| crystal | case | functional | remark | stable charge with the Fermi level at the VBM of amorphous InGaZnO4 [e] | stable charge with the Fermi level at the CBM of amorphous InGaZnO4 [e] |
|---|---|---|---|---|---|
| Zn_Si near the a-SiO2/a-InGaZnO4 interface | interface 1, depth 5.3 Å into a-SiO2, 4 oxygen neighbors | HSE06 | one site in one model; shallow levels aren't counted | 0.00 | -2 |
| substitutional N on an O site with added H near the amorphous Al2O3/amorphous InGaZnO4 interface | 6.6 Å from interface 2 on the amorphous InGaZnO4 side | TASK | one site in one model; shallow levels aren't counted; the passivant doesn't stay bonded at the defect; includes a wider rearrangement of the stack; a more oxidized form may be more stable; its depth differs with its charge | 6 | 0.00 |